Computed values

With DFT (PBEsol), we obtain for Hf2WMo3N6 (P3m1) (pressurized to 6 GPa) a density of states within about 0.4 eV of the Fermi level of 0.379 states/eV per atom.
With DFT (PBE), we obtain for Co (Fm-3m) (no spin) a density of states within about 0.4 eV of the Fermi level of 2.137 states/eV per atom.
With TPSS, we obtain for HfRu2IrO8 (C2/m) a density of states within about 0.4 eV of the Fermi level of 0.608 states/eV per atom.
Calculations on HfV2TiSi8 (Cm) (lattice fixed to that of HfZr2TiSi8) with DFT (r2SCAN) yield a density of states within about 0.4 eV of the Fermi level of 0.483 states/eV per atom.
Calculations on Hf4Zr2CP5 (Cm) with rSCAN yield a density of states within about 0.4 eV of the Fermi level of 0.362 states/eV per atom.
With DFT (PBEsol), we obtain for Cr2Te3 (P-31c) (+3% biaxial strain in the (0001) plane) (remark: doubtful: the average over energy may be far from the value at the Fermi level itself, and can even change the other way) a density of states within about 0.4 eV of the Fermi level of 0.401 states/eV per atom.
Calculations on Pt5Pd2NiSi8 (Pm) (uniaxial strain ε = +1.2% along [010]) with DFT (PBEsol) yield a density of states within about 0.4 eV of the Fermi level of 0.277 states/eV per atom.
With WC, we obtain for HfWTi2O8 (Imm2) (uniaxial strain ε = -2.4% along [010]) (remark: doubtful: the average over energy may be far from the value at the Fermi level itself, and can even change the other way) a density of states within about 0.4 eV of the Fermi level of 0.463 states/eV per atom and a spin polarisation near the Fermi level of 40.72 %.
With DFT (r2SCAN), we obtain for Hf5Se6Te4 (P3m1) a density of states within about 0.4 eV of the Fermi level of 0.153 states/eV per atom.
With GFN1-xTB (tight binding), we obtain for Mo3ReS5Se3 (Cm) (biaxial ε_∥ = +1.2%, (100) plane) a density of states within about 0.4 eV of the Fermi level of 0.256 states/eV per atom.
With DFT (PBEsol), we obtain for TaNbP2 (P-6) a density of states within about 0.4 eV of the Fermi level of 0.393 states/eV per atom.
Calculations on Mo4SeTe7 (Pm) (uniaxial strain ε = -0.5% along [100]) with optB88-vdW yield a density of states within about 0.4 eV of the Fermi level of 0.364 states/eV per atom.
With DFT-LDA, we obtain for WMoV2O8 (Cmmm) (remark: doubtful) a density of states within about 0.4 eV of the Fermi level of 0.554 states/eV per atom.
Calculations on YBi2 (Cmce) with DFT (PBE) yield a density of states within about 0.4 eV of the Fermi level of 0.423 states/eV per atom.
With DFT (PBE), we obtain for Zr3Ta5C8 (R-3m) (+0.8% uniaxial strain along [0001]) a density of states within about 0.4 eV of the Fermi level of 0.281 states/eV per atom.
Calculations on CrN (I4/mmm) (+1% uniaxial strain along [001]) with DFT (PBEsol) (remark: doubtful) yield a density of states within about 0.4 eV of the Fermi level of 0.639 states/eV per atom.